{"formula": "Ta5WC6", "sg": "No. 12", "case": "(110) surface plane, 8.9 Å thick film", "xc": "DFT-PBEsol", "work function Φ [eV]": 4.0}
{"formula": "V11Fe", "sg": "Immm", "case": "(001) surface, 18.6 Å film", "xc": "DFT-PBEsol", "work function Φ [eV]": 4.9}
{"formula": "NbNi", "sg": "P4/mmm", "case": "(110) surface, 5.7 Å film", "xc": "HISS+SOC", "work function Φ [eV]": 4.0}
{"formula": "Sc2FeCo3", "sg": "No. 194", "case": "(10-10) surface plane, 12.6 Å thick film", "xc": "DFT-r2SCAN", "remark": "doubtful", "work function Φ [eV]": 3.3}
{"formula": "Ti3MoGa2", "sg": "No. 123", "case": "(110) surface plane, 4.5 Å thick film", "xc": "DFT-PBEsol", "work function Φ [eV]": 4.6}
{"formula": "Hf2TiSe2Te4", "case": "sheet", "xc": "WC", "work function Φ [eV]": 5.1}
{"formula": "LaYPt2", "sg": "Amm2", "case": "(010) surface, 3.8 Å film", "xc": "DFT-r2SCAN", "work function Φ [eV]": 2.6}
{"formula": "Ti2NbRu3", "case": "(110) film, about 9 Å thick ({110} on the underlying cubic axes)", "xc": "DFT-HSE06", "work function Φ [eV]": 4.6}